DFT results

crystal  case  functional  remark  result
additional molybdenum atom in an amorphous SiBCN matrix containing 8% hydrogen  charge +2 e, most stable site in each amorphous cell, cell-averaged  r²SCAN  this method missed its lab check; the glass is a bond-switching model; charge or spin leaves the guest in some cells; the guest binds to a flaw of the glass in some cells  nearest-neighbor distance of Mo 2.03 Å
α-cristobalite SiO$_{2}$(101) with 4.9 F atoms per nm²  ligand transfer F* + SiCl4 → Cl* + SiFCl3, which hands Cl to a top Si atom (originally bonded to 3 O and 1 F), 1.63 nm^2 surface supercell  r2SCAN+rVV10  -  interatomic Cl-Si distance in the activated complex (bond made by the reaction) 2.22 Å; interatomic Si-F distance in the activated complex (bond made by the reaction) 1.81 Å; interatomic Si-Cl distance in the activated complex (bond cleaved by the reaction) 2.32 Å; interatomic F-Si distance in the activated complex (bond cleaved by the reaction) 1.93 Å; lower bound on the imaginary-mode wavenumber of the transition state 107 cm⁻¹
one Ag-for-Al substitution 5.3 Å deep in Al$_{3}$Ta(110) with Al termination  -  RPBE on rescaled rev-vdW-DF2 geometries  the same calculation in rev-vdW-DF2 missed its lab check on pure metals  substitutional energy of Ag at the Al site (μ_Ag and μ_Al from the pure solids) 1.00 eV
Br$_{2}$ adsorbed on the clean, buckled-dimer Si(100)-p(2×2) surface  coverage 0.85 per nm², reacted: split into 2 × Br (on Si), 1 Br-Br bond opened  r2SCAN+rVV10  -  shortest Br-Si bond length between adsorbate and surface 2.24 Å